Calculated properties

With PW91, we obtain for Ca3F8Sr (Pm-3m) (remark: doubtful: it includes the strain energy of another functional's geometry) an energy of mixing from CaF2 and SrF2 in the Fm-3m structure of 11.70 meV/atom.